Compound, Symmetry, System, Method, Result
scandium beryllium arsenide Sc2BeAs, #59, -, DFT-PBEsol, shear modulus of elasticity 37 GPa; modulus of elasticity 95 GPa
H2BPO5, P1, -, r2SCAN+rVV10, magnetization M 0.0 μB per atom
Sc3Zr4CuSi5AsS5, #63, -, DFT-r2SCAN, theoretical density 4.70 g/cm³; energy above the convex hull of competing phases 58 meV per atom; cohesive energy 5.54 eV per atom; total density of states (TDOS) at EF 0.26 per eV per atom
SnSi35C36, P3m1, "(10-10) surface, against: water", "band alignment (HSE06, as a correction to r2SCAN+rVV10)", "energy difference EC − E(H⁺/H₂) at pH 7 (HSE06, vacuum scale) 1.09 eV; HSE06 driving force for water oxidation at pH 7 0.79 eV; limiting driving force for water splitting at pH 7 (HSE06) 0.79 eV"